According to RPBE//rev-vdW-DF2, TiI3 adsorbed on Si/Ti-terminated Ti5Si3(0001) (remark: the same calculation in rev-vdW-DF2 missed its lab check on binding energies; its magnetic state may differ from rev-vdW-DF2's) has a Gibbs free energy change on adsorption (harmonic) at 200 °C and 10 Pa of -1.95 eV, a Gibbs free energy change on adsorption (harmonic) at 300 °C and 10 Pa of -1.67 eV and a Gibbs free energy change on adsorption (harmonic) at 400 °C and 10 Pa of -1.38 eV.
At the DFT (r2SCAN) level, an In atom (bonded to 5 O; 3.81 Å from the defect) at an O vacancy (charge +2; the missing O was bonded to 3 In and 1 Zn; nearest metals In at 2.4 Å, Zn at 2.5 Å, In at 2.6 Å, In at 2.6 Å and In at 3.4 Å) in amorphous oxide with a metal composition of In:Ga:Zn = 2:1:1 (remark: not checked against measurements; a learned potential made the glass; without the cell's charged background, about 0.2 eV higher per unit of positive charge; with the core hole its sign may differ) shows an initial-state contribution to the In 1s binding energy shift from the average over In atoms in the defect-free film of 0.04 eV and a defect-induced initial-state shift in the In 1s binding energy of the same atom of -0.03 eV.
At the DD-PBE0 on HSE06 geometries level, a gallium monovacancy (VGa) in 3C-gallium phosphide (charge -2, spin 1/2, about C3v symmetry, nucleus: Ga with 4 P at 2.33 to 2.40 Å, 5.8 Å from the atom with the most spin, mean of 3 alike) shows a spin density integrated over the atom's Voronoi cell of 0.011 electrons.
According to DFT (PBEsol), a single Mo adatom on a pseudomorphic W bilayer on Mo(110) (remark: the same calculation in r2SCAN+rVV10 missed its lab check on metal adatoms; the added element's arrangement is assumed) has an E_ad, free-atom reference (negative for exothermic adsorption) of -6.104 eV.
At the transition-state theory on r2SCAN+rVV10 level, the reaction Mo(cht)(CO)2* + H2 → MoH(CO)2(cht·H)* on amorphous Si3N4 (4.3 NH2/nm², 4.3 NH/nm²) after the reaction Mo(cht)(CO)3 → Mo(cht)(CO)2* + CO (at a gas pressure of 10 Pa, in a 1.16 nm² simulation cell) (remark: not checked against measurements; a lower path may exist; its edge-sharing tetrahedra may be unusually reactive; one patch of a glass that a learned potential made; the slab has a lower form) shows a lg(A/s⁻¹) for the forward reaction of the adsorbed reactant, T = 250 °C of 10.6 and a log10(k/s⁻¹) from the adsorbed state at 250 °C of -0.6.
At the PBEsol ΔSCF on r2SCAN+rVV10 geometries level, an S atom (bonded to C, and to Si of the surface) of intact adsorbed COS on CoSi2(111) without adsorbates, its outer trilayer consisting of one Co plane between two Si planes (surface coverage 0.91 nm⁻²) (remark: its lab check passed, but had no case like this; at best metastable, as a reacted form is lower) shows an E_B(S 2p3/2) (E_F = 0, calibrated to one experimental line) of 161.98 eV.
At the rev-vdW-DF2 level, RuCp2 adsorbed on TiN(111), with a full layer of O in the places of the next N (undissociated, 1.08 molecules/nm²) (remark: an idealized termination; a bond of the surface opens) shows a shortest interfacial Ru-Ti bond, adsorbate Ru to substrate Ti of 2.84 Å.
According to rev-vdW-DF2, IrI3(ads) on Ir(111) has a ZPE change on adsorption of 0.02 eV, a sum of net atomic Bader charges over the adsorbate of 0.03 e, a work function change upon adsorption at one adsorbate per 1.03 nm² of -0.74 eV and a highest adsorbate normal-mode frequency (harmonic approximation) of 148 cm⁻¹.
According to a collision-limit estimate on CCSD(T)//PBE0-D3(BJ), the gas-phase reaction Hf(OMe)4(NH2Me) → Hf(OMe)4 + MeNH2 (remark: not checked against measurements) has a log10 of an upper bound on the high-pressure rate constant in s⁻¹ at 200 °C of 9.6, a log10 of an upper bound on the high-pressure rate constant in s⁻¹ at 300 °C of 10.9 and a log10 of an upper bound on the high-pressure rate constant in s⁻¹ at 400 °C of 11.8.
At the hybrid DFT (HSE06) level, Pca2₁ Hf0.5Zr0.5O2 with 12.5% Ce on the cation sites (at zero stress, single quasirandom Hf14Zr14Ce4O64 supercell without domain walls, tensor axes: 1 long axis, 3 along P (P = 0 in fluorite)) (remark: not checked against measurements) shows a piezoelectric stress coefficient e33 of -1.44 C/m2, a piezoelectric stress coefficient e31 of -1.86 C/m2, a piezoelectric stress coefficient e32 of -1.55 C/m2, a piezoelectric stress coefficient e15 of -0.28 C/m2 and a piezoelectric stress coefficient e24 of 0.58 C/m2.
At the rev-vdW-DF2 level, solid Zn(tmeda)ICl (molecular crystal, space group C2/c, 4 formula units per primitive cell) (remark: this method missed its lab check on differences between like compounds; this functional's sublimation energies depend on the pseudopotentials) shows a magnitude of the static lattice energy (vibrations neglected) of 132.1 kJ/mol, a ΔH_subl at 298 K (est., static energy less 2RT) of 127.2 kJ/mol, an E(unrelaxed isolated molecule) − E(crystal per molecule) of 141.1 kJ/mol and a negative of the monomer deformation energy in the crystal (−E_def) of -9.0 kJ/mol.
At the HSE06 ΔSCF on r2SCAN geometries level, the O atom (of those within 4 Å) whose 1s level changes most at an O vacancy (charge 0) in amorphous In-Ga-Zn oxide (In:Ga:Zn = 5:1:6) (remark: not checked against measurements; a learned potential made the glass; some sites may ionize in a larger cell; some sites include a lasting rearrangement of the glass) shows an average O 1s binding energy shift of 15 sites with respect to the O average in the defect-free film of 0.07 eV, an O 1s BE shift vs. the defect-free film's O mean (lowest of 15 sites) of -1.34 eV, an O 1s binding energy minus its mean over O atoms in the defect-free film, highest of 15 sites of 0.91 eV and a 1σ spread of the O 1s core-level binding-energy shift over 15 sites of 0.53 eV.
According to rev-vdW-DF2, the reaction Ru(CH3)F4* + H* → RuF4* + CH4* on the Ru(0001) surface (remark: this method missed its lab check) has an activation energy relative to the separately adsorbed reactants of 1.38 eV.
According to ωB97M-V/SMD//B3LYP-D4, the first transition state in the aqueous cleavage of the Si-O bond of Si(OH)3-OHf(OH)3 (a cluster model of a silicate of Hf) by water (3 further explicit waters, in pure water, associative path; at this point: Si-O forms and H transfer) has a Wiberg bond index (WBI) for the Si-O bond to the departing group of 0.60, an IAO atomic charge at the Si centre of 1.88 e, an IAO-derived partial atomic charge on the O being displaced of -0.85 e and a Si-O Wiberg bond order (forming bond) of 0.41.
According to one-shot HSE06 on r2SCAN+rVV10 orbitals and geometries, a polar o-phase (Pca21) ZrO2 (110) film with 3 layers of metal ions and vacuum on both sides (c as the polar axis, unpassivated) (remark: not checked against measurements) has an energy of the uncleaved crystal above the bulk monoclinic phase (space group P21/c) of 62.4 meV per cation.
At the HSE06 on r2SCAN geometries level, a Ga atom (neighbours O at 1.84, 1.85, 1.85 and 1.90 Å; nearest metal Ga at 3.03 Å; 4.43 Å from the defect) at an O vacancy (charge +1; the missing O was bonded to 3 Ga; nearest metals Ga at 1.5 Å, Ga at 2.0 Å, Ga at 2.9 Å, Zn at 3.4 Å and Ga at 3.5 Å) in a-GaZnO (Ga:Zn = 2:1) (remark: a learned potential made the glass; this form is never the stable one in HSE06) shows a s contribution to the local spin moment in the PAW sphere of 0.002 electrons, an α minus β p-electron population in the atom's PAW sphere of 0.004 electrons and a d-orbital spin population in the atom's PAW sphere of 0.002 electrons.
According to r2SCAN-D4//ωB97X-D3(BJ), gaseous NiCl2(NH3) (name: amminedichloronickel) (remark: not checked against measurements; a ground state's spin is unsure) has an adiabatic ionization energy (AIE) of 9.67 eV.
According to DD-PBE0 on HSE06 geometries, an aluminum substitutional on lanthanum (AlLa) in hexagonal lanthana (charge -1, spin 1/2, about Cs symmetry, nucleus: La with 7 O at 2.34 to 2.77 Å, 4.09 Å from the atom with the most spin, mean of 2 alike) (remark: hardly checked against measurements for such a metal; the cell is far too small for this state; the orbital term is left out, and may be large; the isotropic part lacks core polarization) has an A_iso(¹³⁹La) of 13.1 MHz and a ¹³⁹La dipolar hyperfine term A_dip (A∥ = A_iso + 2A_dip) of -0.23 MHz.
According to HSE06 on r2SCAN geometries, a Ga atom (bonded to 4 O; 3.91 Å from the defect) at interstitial H (charge +1; as a hydroxyl; nearest metals Ga at 2.5 Å, In at 2.7 Å, Zn at 2.7 Å, In at 2.9 Å and Ga at 2.9 Å) in amorphous oxide with a metal composition of In:Ga:Zn = 1:2:1 (remark: such values missed their lab check; a learned potential made the glass; the sign means little, as η is near 1) has a NQCC C_Q for Ga-71 of -13.6 MHz.
According to hybrid DFT (HSE06), a silicon monovacancy (VSi) in zinc-blende Si0.5Ge0.5 (an ordered alloy, charge +1, spin 1/2, about C3v symmetry, nucleus: Si with 4 Ge at 2.40 to 2.41 Å, 6.11 Å from the atom with the most spin, mean of 3 alike) (remark: sensitive to the k-mesh) has a spin density integrated over the atom's Voronoi cell of 0.017 electrons, an atomic s spin population ρ_s (PAW sphere) of 0.001 electrons and a net p-electron spin within the atom's projector augmented-wave sphere of 0.006 electrons.
At the rev-vdW-DF2 level, Hf in place of one Mo atom 2.4 Å below the Si-terminated hexagonal MoSi2(10-11) surface (remark: this method missed its lab check on pure metals) shows an E_f(Hf_Mo) with respect to solid Hf and Mo of 0.39 eV and a segregation energy relative to the equivalent site 4.6 Å below the surface (negative if this site is favored) of 0.23 eV.
At the transition-state theory on CCSD(T)//PBE0-D3(BJ) level, the gas-phase reaction Ga(iPr)Cl2 → GaHCl2 + propene (remark: not checked against measurements) shows a decadic logarithm of k∞ in s⁻¹ at a temperature of 200 °C of -9.0, a decadic logarithm of k∞ in s⁻¹ at a temperature of 300 °C of -5.1 and a decadic logarithm of k∞ in s⁻¹ at a temperature of 400 °C of -2.4.
According to DFT (r2SCAN), O at the Ir(111)/TaN(0001) coincidence interface with N-terminated WC-type TaN (one solute per 1.02 nm² of interface, lattice-matched at 16:13 surface cells with a 13.9° twist, mismatch strain of 2.7% and 2.7% taken up by TaN) (remark: not checked against measurements; an idealized interface, with no sites tried inside the TaN; the fracture surfaces are metastable; the host has moments that may be an artifact) has an E_seg^FS, solute from a bulk substitutional site in Ir to the Ir fracture surface (negative = binding) of -4.02 eV.
At the transition-state theory on r2SCAN+rVV10 level, HfCl4 adsorbed on a full inhibitor layer of ethanethiol (bound by EtSH + OH* → C2H5S* + H2O; 3.3 per nm²) on amorphous HfO2 with 6.7 OH/nm² (at a gas pressure of 10 Pa, in a 1.19 nm² simulation cell) (remark: not checked against measurements; one patch of a glass that a learned potential made; with estimated vibrations) shows a log10 θ_eq of the intact molecule at 250 °C, neglecting reactions of -0.6.
According to RPBE//rev-vdW-DF2, D022 niobium trialuminide (remark: not checked against measurements) has a Δ_fG at T = 200 °C within the harmonic approximation of -0.380 eV atom⁻¹, a Δ_fG at T = 300 °C within the harmonic approximation of -0.372 eV atom⁻¹ and a Δ_fG at T = 400 °C within the harmonic approximation of -0.364 eV atom⁻¹.
At the r2SCAN molecular dynamics level, one impact of a neutral 14.3 eV Xe atom on bare Pt(111) (incident at 45° from the normal, on a line that passes 1.71 Å from Pt at the top and 0.47 Å from Pt at the top, slab at 0 K, depths below the host's highest atom, negative above it) (remark: one trajectory, not a mean) shows a kinetic energy of the projectile at t = 90.2 fs of 9.18 eV, a kinetic energy of the projectile at t = 108.3 fs of 7.47 eV, a kinetic energy of the projectile at t = 116.3 fs of 6.36 eV, a kinetic energy of the projectile at t = 129.1 fs of 6.78 eV, a kinetic energy of the projectile at t = 168.3 fs of 7.80 eV and a kinetic energy of the projectile at t = 206.7 fs of 7.81 eV.
According to r2SCAN ΔSCF on r2SCAN+rVV10 geometries, a C atom (bonded to 3 H and Al) of intact adsorbed AlMe2Cl on Rh(111) (clean surface) (surface coverage 1.01 nm⁻²) (remark: its lab check passed, but had no case like this; partly dissociated, with a bond stretched by over 18%; at best metastable, as a reacted form is lower) has an E_B(C 1s) (E_F = 0, calibrated to one experimental line) of 282.99 eV.
At the r2SCAN+rVV10 level, the reaction B-C + NH3 → B-NH2 + H-C of one molecule with one B-C bond in Si28B24N54C8H10 model of amorphous SiBCN with 8 at.% hydrogen (at one 1.62 Å bond picked as typical, with the attacked B bonded to 2 N and 1 C, and the leaving C to 3 B and 1 Si at angles of 104°, 113° and 133° to the bond, in the product) (remark: the glass is a bond-switching model) shows a QTAIM charge of the attacked B center of 2.28 e, a net atomic charge of the leaving C from Bader analysis of -2.08 e, an atoms-in-molecules (AIM) net charge of the molecule's nitrogen of -1.58 e and a transferred-H Bader charge of 0.06 e.
At the ωB97M-V/SMD//B3LYP-D4 level, the first transition state in the aqueous cleavage of the Si-N bond of Si(OSiH3)2(OH)-NHSiH3 (a cluster model of silicon oxynitride) by H3PO4 (3 further explicit waters, etchant at 1 mol/L, associative path; at this point: Si-O forms) shows a Wiberg bond index (WBI) for the Si-N bond to the departing group of 0.53, an IAO atomic charge at the Si centre of 1.88 e, an IAO-derived partial atomic charge on the N being displaced of -0.95 e and a Si-O Wiberg bond order (forming bond) of 0.16.
According to unimolecular rate theory on CCSD(T)//PBE0-D3(BJ), gaseous AlH2(CH3) (10 Pa in 100 Pa N2) (remark: the same calculation in ωB97M-V missed its lab check on main-group rates) has a log10(total rate constant/s⁻¹) for single-step unimolecular thermal decomposition at 100 °C of -26.6, a log10(total rate constant/s⁻¹) for single-step unimolecular thermal decomposition at 200 °C of -18.2, a log10(total rate constant/s⁻¹) for single-step unimolecular thermal decomposition at 300 °C of -12.7, a log10(total rate constant/s⁻¹) for single-step unimolecular thermal decomposition at 400 °C of -8.8 and a temperature for a total one-step unimolecular decomposition rate of 0.01 s⁻¹ of 690 °C.
According to hybrid DFT (HSE06), a divacancy (V2) (VGe–VGe) in diamond-cubic germanium (at the measured lattice, charge -3, spin 1/2, about C1 symmetry, nucleus: Ge with 3 Ge at 2.49 to 2.52 Å, with the most spin) (remark: probably depends on the cell's size; sensitive to the k-mesh; rough, as it's sensitive to the k-mesh; the isotropic part lacks core polarization) has an a_iso(⁷³Ge) of -223 MHz and an anisotropic ⁷³Ge hyperfine coupling constant b (A∥ = a + 2b) of -7.80 MHz.
At the LAK + defect scattering theory level, a substitutional magnesium impurity (MgAg) in silver (space group Fm-3m) shows a residual resistivity per atomic percent in the dilute limit of 0.600 μΩ cm per at.%.